monoclinic Pb2SnZnS4 (lead tin zinc sulfide) (Pm), P = 4 GPa by HSE06 -> longest Pb bond length in the first coordination shell 3.334 Å, (V − V0)/V0 -13.31 %